Simulation summary

amorphous SiO2 with 4.1 OH per nm², band of the Si-O stretch of O bonded to Ru and Si (mixed with the Si-O stretch of OH bonded to Si; one mode per cell) at the reacting site before the step O-H* + O-Ru(EtCp)* → (O)2Ru* + EtCpH (earlier: Ru(EtCp)(dmpd) binds at O-H and loses dmpd as Hdmpd; dmpd = 2,4-dimethylpentadienyl), 1.5 nm² cell
functional: rev-vdW-DF2
remark: such values missed their lab check in r2SCAN+rVV10; one small patch, and a learned potential made the glass
harmonic wavenumber: 974 cm-1